First-principles data

4H-silicon carbide, vacancy–F complex (V_{Si}–F_{C}), 4H polytype, charge 0, C1 but nearly Cs symmetry, atom: the defect's F, with 3 Si as neighbours by PBEsol at r2SCAN's lattice => ωE (stiffest axis, all other atoms clamped) 278 cm-1